DFT results

HgZn3S4 (Pm), Te substituting for S (site 5 of 8), 1 in 16; HSE; computed widest gap near the Fermi level: 1.720 eV; computed gap between filled and empty levels: 1.720 eV
Zr4RuRh (P4/mmm), neutral Rh vacancy, 24-atom cell, from the pure elements; PET-OMat-S (machine-learned potential); formation energy: 2.3 eV
chalcopyrite CuBSe2, Ge_Cu center, 1 in 10; r²SCAN+D3(BJ)-ATM; net spin moment of the cell: 1 μB; largest spin moment on one atom: 0.270 μB
In2Ga3AsSb4 (Cm), Ga_In× center (next to 3 As and 1 Sb), 30-atom cell, from the pure elements; LAK (remark: doubtful: it includes the strain energy of another functional's geometry); formation energy: 0.0 eV
Ni12AlAs3 (P4/mmm); r²SCAN; density of states within about 0.4 eV of the Fermi level: 0.744 states/eV per atom
PtNi2Si4 (11-20) surface (R-3m), 7.3 Å film; GGA-PBEsol (remark: doubtful); density of states within about 0.2 eV of the Fermi level: 0.415 states/eV per atom
Ti2STe3 (Pm), Bi_Te center (site 2 of 3), 1 in 12; HSE06+D3(BJ) (remark: doubtful: it includes the strain energy of another functional's geometry); substitution energy: 1.4 eV
Cd5ZnS5Te (P3m1), v_Cd× center (site 5 of 5), 36-atom cell; r²SCAN (remark: doubtful); net spin moment of the cell: 0.125 μB; largest spin moment on one atom: 0.026 μB
ZrFe2OsB2 (Cmmm); GGA-PBEsol; mean distance from Os to its 4 nearest neighbours: 2.188 Å
Pb7S5Se2 (100) surface (P-1), 8.2 Å film; HISS; ionization energy: 5.3 eV
In3AlSb4 (Cm), Sn substituting for Sb (site 7 of 8), 1 in 16; HSE; computed gap between filled and empty levels: 0.000 eV
CaMg6La (P-6m2), v_Ca× center, 48-atom cell, from the pure elements; PET-MAD-S 1.6 (machine-learned potential); formation energy: 1.5 eV
LaScPt2Zn (100) surface (I-4m2), 6.1 Å film; HSE; work function: 3.5 eV
Mg2Pd3Sn2 (R3m); GGA-PBEsol; lowest optical phonon at the zone centre (negative if imaginary): 64.06 cm⁻¹
Zr4TiC5 (R-3m), Ti_Zr× center (site 1 of 2), 30-atom cell, from the pure elements; r²SCAN+SOC (remark: doubtful: it includes the strain energy of another functional's geometry); formation energy: 0.5 eV
indium oxide (001) surface (C2/m), 6.6 Å film; SevenNet-0 (machine-learned potential); surface energy: 0.7 J/m2